HSE06 gives the Ti_Hf–F_i pair in monoclinic hafnium oxide (P21/c) (charge -2, spin 1/2, about C1 symmetry, nucleus: O with 1 Ti at 1.97 Å and 2 Hf at 2.05 to 2.08 Å, 1.97 Å from the atom with the most spin) a ¹⁷O principal hyperfine coupling constant (smallest in magnitude) of 2.53 MHz, a ¹⁷O HFC principal value Aii (second largest in magnitude) of 3.77 MHz, an oxygen-17 hyperfine interaction tensor eigenvalue farthest from zero of 4.50 MHz and a core contribution to the ¹⁷O Fermi contact term of -1.54 MHz. HSE06 gives the Zn_Al–H_i pair in sapphire (alumina) (charge +1, spin 1/2, about C1 symmetry, nucleus: O with 3 Al at 1.89 to 1.98 Å, with the most spin) a ¹⁷O principal hyperfine coupling constant (smallest in magnitude) of 62.3 MHz, a ¹⁷O HFC principal value Aii (second largest in magnitude) of 62.4 MHz, an oxygen-17 hyperfine interaction tensor eigenvalue farthest from zero of -276 MHz and a core contribution to the ¹⁷O Fermi contact term of 95.1 MHz.